trigonal Cd$_{3}$Zn$_{5}$S$_{4}$Se$_{4}$ [P3m1], at a pressure of 2 GPa; r2SCAN; electron band mass 0.16 m_0
monoclinic Cd$_{3}$Zn$_{3}$S$_{2}$Se$_{4}$ [Pm], under biaxial strain of +1.6% in the (001) plane, other dimensions fixed; r2SCAN; electron band mass 0.12 m_0
In3Ga2AlP6 [Pm], at 3 GPa; PBEsol; electron band mass 0.21 m_0
orthorhombic KAlTe$_{2}$ [Cccm]; r2SCAN; electron band mass 0.71 m_0
trigonal Ca$_{2}$Al$_{2}$Te$_{5}$ [P$\bar{3}$m1]; r2SCAN+D3(BJ); electron band mass 0.18 m_0
rhombohedral C$_{3}$H$_{12}$GaN [R3m]; r2SCAN+D3(BJ) (remark: doubtful); electron band mass 2.11 m_0
Na2Li2SrP2 [R-3m]; rSCAN; electron band mass 0.41 m_0
rhombohedral Y$_{3}$SbO$_{6}$ [R$\bar{3}$]; PBEsol; electron band mass 2.66 m_0
dry ice (carbon dioxide), at a pressure of 3 GPa; rVV10; electron band mass 0.74 m_0
orthorhombic Ca$_{2}$HgO$_{3}$ [Immm]; BLYP; electron band mass 0.31 m_0
tetragonal Ba$_{4}$CuAuSb$_{2}$ [P4/mmm]; PBEsol (remark: doubtful: the gap is so narrow that the bands may be inverted); electron band mass 0.14 m_0
h-boron nitride [P6$_{3}$/mmc], under biaxial strain of -4.5% in the (0001) plane, other dimensions fixed; LDA; electron band mass 0.50 m_0
rhombohedral Zn$_{3}$S$_{2}$Se [R3m]; HSE06; electron band mass 0.18 m_0
α-H2O4U, +3% biaxial strain parallel to (100), zero out-of-plane strain; PBEsol (remark: doubtful); electron band mass 4.25 m_0
thiourea (CH$_{4}$N$_{2}$S) [Pnma]; rVV10; electron band mass 1.52 m_0
monoclinic C$_{8}$H$_{12}$ [C2/c], at a pressure of 2 GPa; LDA (remark: doubtful); electron band mass 1.39 m_0
ZnI2, sheet; MS2; electron band mass 0.39 m_0
trigonal CaBi$_{2}$O$_{6}$ [P$\bar{3}$1m], under biaxial strain of +1% in the (10$\bar{1}$0) plane, other dimensions fixed; PBEsol; electron band mass 0.33 m_0
vacancy-ordered double perovskite cesium hexachlorostannate [Fm$\bar{3}$m]; LAK; electron band mass 0.55 m_0
monoclinic Sc$_{2}$SSe$_{2}$ [C2/m]; AM05; electron band mass 0.38 m_0
trigonal ordered Cd$_{0.5}$Mg$_{0.5}$Se [P3m1]; PBEsol+D3(BJ); electron band mass 0.12 m_0
Ca2TiO4 [I4/mmm]; PBEsol (remark: doubtful); electron band mass 0.57 m_0
trigonal GaAlPAs [P3m1], (0001) plane strained biaxially by -1.5%; LDA (VWN); electron band mass 0.25 m_0
NiBaO2 [Cmcm, #63], +2.4% biaxial strain parallel to (100), zero out-of-plane strain; LDA; electron band mass 1.34 m_0
trigonal MgZn$_{5}$S$_{4}$Se$_{2}$ [P3m1], at a pressure of 3 GPa; r2SCAN; electron band mass 0.19 m_0
rhombohedral potassium niobate, [11$\bar{2}$0], [1$\bar{1}$00] shear strain component = +1.5%; optPBE-vdW; electron band mass 0.76 m_0
orthorhombic gallium tantalate (GaTaO$_{4}$) [Immm]; PBEsol; electron band mass 1.11 m_0
cubic Ba$_{2}$AsTaO$_{6}$ [Fm$\bar{3}$m]; r2SCAN; electron band mass 0.69 m_0
monoclinic HgZnSeTe [C2], ordered P1 structure with 50% unlike-atom pairs; r2SCAN; electron band mass 0.04 m_0
K2MnGeF6 [R-3]; MS-B86bl; electron band mass 0.89 m_0
CdZrF6 [Cmme]; WC; electron band mass 0.66 m_0
trigonal MgGeZn$_{4}$O$_{6}$ [P3]; r2SCAN; electron band mass 0.57 m_0